Computed values

alpha-quartz germanium(IV) oxide (P3_121, No. 152), Fe-on-Ge substitution, 1-in-9 replacement; LDA; net spin magnetization integrated over the cell: 4 μ_B; largest atomic spin magnetic moment: 3.158 μ_B
orthorhombic Cd2GeAs4 (Pnma, No. 62), Mn-on-Ge substitution, 1-in-4 replacement; optB88-vdW (remark: doubtful: the moment doesn't fit the electron count, so bands are partly filled on this k-mesh); net spin magnetization integrated over the cell: 3.402 μ_B; largest atomic spin magnetic moment: 3.691 μ_B